{"formula": "PtO2(100)/MoO3(100) heterostructure", "xc": "r²SCAN+rVV10 with HSE06 band edges", "valence band lineup (PtO2 measured from MoO3) [eV]": 1.73, "conduction band lineup (PtO2 measured from MoO3) [eV]": 0.644}
{"formula": "perovskite CaSnO3(010)/BiOCl(001) heterostructure", "xc": "r²SCAN+rVV10 with HSE06 band edges", "valence band lineup (CaSnO3 measured from BiOCl) [eV]": 1.52, "conduction band lineup (CaSnO3 measured from BiOCl) [eV]": 2.37}
{"formula": "Fm-3m MgO(100) on P-3m1 BaMg2P2(10-11)", "xc": "r²SCAN+rVV10 with HSE06 band edges", "valence band lineup (MgO measured from BaMg2P2) [eV]": -2.52, "conduction band lineup (MgO measured from BaMg2P2) [eV]": 2.42}
{"formula": "La4Ti3O12(0001)/LaFeO3(110) heterostructure", "xc": "r²SCAN+rVV10 with HSE06 band edges", "valence band lineup (La4Ti3O12 measured from LaFeO3) [eV]": -0.872, "conduction band lineup (La4Ti3O12 measured from LaFeO3) [eV]": -0.0345}
{"formula": "PbZrO3(001)/RuP2(101) heterostructure", "xc": "r²SCAN+rVV10 with HSE06 band edges", "valence band lineup (PbZrO3 measured from RuP2) [eV]": -1.90, "conduction band lineup (PbZrO3 measured from RuP2) [eV]": 0.591}
{"formula": "RbI(100)/CaO(100) heterostructure", "xc": "r²SCAN+rVV10 with HSE06 band edges", "valence band lineup (RbI measured from CaO) [eV]": -0.723, "conduction band lineup (RbI measured from CaO) [eV]": -1.43}
{"formula": "BaZrO3(100)/LaP(100) heterostructure", "xc": "r²SCAN+rVV10 with HSE06 band edges", "valence band lineup (BaZrO3 measured from LaP) [eV]": -3.46, "conduction band lineup (BaZrO3 measured from LaP) [eV]": 1.15}
{"formula": "InGaSb2(100) [zincblende (110)]/MgPSe3(0001) heterostructure", "xc": "r²SCAN+rVV10 with HSE06 band edges", "valence band lineup (InGaSb2 measured from MgPSe3) [eV]": 2.25, "conduction band lineup (InGaSb2 measured from MgPSe3) [eV]": -0.642}
{"formula": "BiO2(100)/AlInN2(100) [wurtzite (11-20)] heterostructure", "xc": "r²SCAN+rVV10 with HSE06 band edges", "valence band lineup (BiO2 measured from AlInN2) [eV]": -1.18, "conduction band lineup (BiO2 measured from AlInN2) [eV]": -1.39}
{"formula": "Mg2Sn(110)/Rb2PtCl6(110) heterostructure", "xc": "r²SCAN+rVV10 with HSE06 band edges", "valence band lineup (Mg2Sn measured from Rb2PtCl6) [eV]": 2.82, "conduction band lineup (Mg2Sn measured from Rb2PtCl6) [eV]": -0.155}
{"formula": "Dy2O3(110)/Te(10-10) heterostructure", "xc": "r²SCAN+rVV10 with HSE06 band edges", "remark": "4f levels left out", "valence band lineup (Dy2O3 measured from Te) [eV]": -2.42, "conduction band lineup (Dy2O3 measured from Te) [eV]": 2.66}
{"formula": "Fm-3m NaCl(100) on Pnnm FeP2(101)", "xc": "r²SCAN+rVV10 with HSE06 band edges", "valence band lineup (NaCl measured from FeP2) [eV]": -2.52, "conduction band lineup (NaCl measured from FeP2) [eV]": 2.55}
{"formula": "AlInP2(100) [zincblende (110)]/CaSe(100) heterostructure", "xc": "r²SCAN+rVV10 with HSE06 band edges", "valence band lineup (AlInP2 measured from CaSe) [eV]": 0.0854, "conduction band lineup (AlInP2 measured from CaSe) [eV]": -0.574}
{"formula": "Li3Sb(110)/CuGaSe2(110) heterostructure", "xc": "r²SCAN+rVV10 with HSE06 band edges", "valence band lineup (Li3Sb measured from CuGaSe2) [eV]": 0.714, "conduction band lineup (Li3Sb measured from CuGaSe2) [eV]": 0.379}
{"formula": "P-4m2 CdZnTe2(100) [zincblende (110)] on F-43m InAs(110)", "xc": "r²SCAN+rVV10 with HSE06 band edges", "valence band lineup (CdZnTe2 measured from InAs) [eV]": -0.0948, "conduction band lineup (CdZnTe2 measured from InAs) [eV]": 1.14}
{"formula": "P42/m La2Pd2O5(110) on P-3m1 MgO2H2(0001)", "xc": "r²SCAN+rVV10 with HSE06 band edges", "valence band lineup (La2Pd2O5 measured from MgO2H2) [eV]": 2.34, "conduction band lineup (La2Pd2O5 measured from MgO2H2) [eV]": -1.35}